DFT results

Formula; Case; Functional; Remark; Oxygen-17 quadrupolar coupling C_Q [MHz]
a-InGaZnO4 at a low density of 5.53 g/cm³; O atom (bonded to 2 In and 2 Ga at 1.86 to 2.39 Å), sample 6, generated by quenching, no defect introduced; HSE06 on r²SCAN geometries; "such values missed their lab check; a learned potential made the glass"; -3.35